- BaSrAuP [F-43m]: PBEsol bulk modulus B0 47 GPa
- tetragonal BeHgGeSe4 [I-4]: r2SCAN frequency of the lowest Γ-point optical mode (negative values denote imaginary frequencies) 50.99 cm⁻¹